Calculated properties

Formula	Symmetry	System	Functional	Result
α-Al₂O₃	R3̄c	nearest-neighbor F_O–V_Al pair, q = 0, S = 1, approximate C1 symmetry	PBEsol on HSE06 geometries	net spin on all the Al atoms -0.01 electrons; net spin on all the F atoms 0.00 electrons; net spin on all the O atoms 2.01 electrons
wurtzite AlN	P63mc	vacancy of Al next to a vacancy of N, charge -1, spin 1/2, about Cs symmetry	PBEsol on HSE06 geometries	net spin on all the Al atoms 0.70 electrons; net spin on all the N atoms 0.30 electrons